{"compound": "ZnAlInS2Te2", "space_group": "No. 5", "method": "r2SCAN", "average Zn-site bond length (2 nearest neighbors) [Å]": 2.376}
{"compound": "C2H6Zn", "space_group": "P21/c", "method": "HSE06+D3", "average Zn-site bond length (2 nearest neighbors) [Å]": 1.938}